Computed values

r²SCAN, of the electrons alone, at long wavelengths predicts that NdAsSe in Pnma, orthorhombic has a birefringence of 0.485 and a refractive index of 3.688. DD-r²SCANH with spin-orbit coupling predicts that ScSbO$_{4}$ in Cmmm, orthorhombic has an excess of the least direct gap over the band gap by DD-r2SCANH of 0.00 eV. AMSET (on r²SCAN's bands) predicts that InSiSe$_{3}$ in P$\bar{3}$1m, trigonal (wavelength: 470, thickness: 400, diameter: 20, bias: 0.8, gap: HSE06, bands: semilocal) has a mobility of electrons in the photodiode of 266.1 cm²/(V s) and a mobility of holes in the photodiode of 15.4 cm²/(V s). r²SCAN predicts that In3GaPa12N24 in Cm has a formation energy of -1.54 eV per atom.